Compound & Space group & Case & Functional & Result & measured \\
\hline
Ni1 Rh3 & Cmcm & (001) face & RPBE & Ead of N using RPBE -0.42 eV; Ead of O using RPBE 0.42 eV; RPBE adsorption energy difference E_ads(N) − E_ads(O) -0.83 eV & - \\
MgIr2O6 & P42/mnm & (101) surface & r²SCAN & surface energy σ 1.7 J/m^2 & - \\
Co1 Hf1 N2 & P3m1 & - & r²SCAN & D_calc 9.49 g/cm³; formation energy with respect to competing phases 118 meV per atom; atomisation energy per atom 6.14 eV per atom; Fermi-level density of states 0.08 per eV per atom & - \\
Cu2 S1 & P4_32_12 & - & r2SCANh & ΔEf -0.3 eV per atom & Cu2 S1 (α): formation enthalpy -79.5 kJ/mol, or -0.275 eV/atom (298.15 K) \\